## GaP, point defect Agᵢ
r²SCAN results
nearest-neighbour Ag–P distance, charge state +1: 2.45 Å
nearest-neighbour Ag–P distance, charge state -1: 2.30 Å